Simulation summary

Formula, Symmetry, System, Functional, Shortest interatomic distance to In at the core in charge state 0 [angstrom], "net atomic charge of In at the dislocation core from Löwdin population analysis, charge state 0 [e]", "Distance from the dislocation core center to the most stable site, q = 0 [angstrom]", "Excess Voronoi volume, in the undecorated dislocation core, of the lowest-energy site for defect charge 0 [%]"
InP, F4̄3m, "In on P's site at the In core of the 30° Shockley partial, Burgers vector 1/6⟨112⟩, line along ⟨110⟩, glide plane (111), core structure: glide set, with its core atoms paired along the line, one defect per 16.7 Å of line", DFT-r2SCAN, 2.67, -0.32, 2.2, 0.0